{"formula": "Zr3Rh2PdAlIn2", "sg": "Amm2", "case": "-2% biaxial strain in the (001) plane", "xc": "hybrid DFT (HSE06)", "remark": "doubtful", "energy relative to the unstrained cell [meV/atom]": 9.329}
{"formula": "N1 O2 Ti3", "sg": "P-3m1", "xc": "DFT (r2SCAN)", "formation energy [eV per atom]": -2.38}
{"formula": "La2RhIn4Ge2 (lanthanum rhodium indium germanide)", "sg": "I4/mmm", "xc": "DFT (r2SCAN)", "volume [Å³ per atom]": 24.4}
{"formula": "RhCo3C (rhodium cobalt carbide)", "sg": "Pm-3m", "case": "lattice fixed to that of RhCo3N", "xc": "PBEsol+DMFT", "largest lasting moment of a d shell in the paramagnet [μB]": 0.504, "largest instantaneous moment of a d shell [μB]": 1.552, "mass enhancement of the quasiparticles": 1.832}
{"formula": "Mo3 Se2 Te6 Ti1", "sg": "P3m1", "xc": "rev-vdW-DF2", "density of states within about 0.4 eV of the Fermi level [states/eV per atom]": 0.333}
{"formula": "Ge1 P4 Pd2 Si5", "sg": "P1", "case": "uniaxial [010] strain of -1.5%", "xc": "rev-vdW-DF2", "remark": "doubtful: the gap is so narrow that the bands may be crossed or inverted", "calculated band gap [eV]": 0.09}
{"formula": "Na2InFeO4 (sodium indium iron oxide)", "sg": "P2/m", "xc": "hybrid DFT (HSE06)", "calculated band gap [eV]": 3.45}
{"formula": "WMo3S4Te4", "sg": "P-6m2", "xc": "r2SCAN+D3(BJ)", "formation energy [eV per atom]": -0.58}
{"formula": "intermetallic Eu2Zn7Al", "sg": "P-4m2", "xc": "SevenNet-0 (machine-learned potential)", "remark": "without LO-TO splitting", "highest zone-center phonon [cm⁻¹]": 208}
{"formula": "As1 Ga1 In3 Sb3", "sg": "R3m", "case": "(10-10) plane strained biaxially by +1.6%", "xc": "BEEF-vdW", "energy relative to the unstrained cell [meV/atom]": 3.720, "mean in-plane stress, positive in tension [GPa]": 1.114}
{"formula": "intermetallic Sc4FePd2Zn", "sg": "R-3m", "xc": "DFT (PBEsol)", "volume [Å³ per atom]": 16.8}
{"formula": "intermetallic Cu7Sn3", "sg": "C2/m", "case": "ε = +3% along [001], all other strain components zero", "xc": "DFT-LDA", "density of states within about 0.2 eV of the Fermi level [states/eV per atom]": 0.312}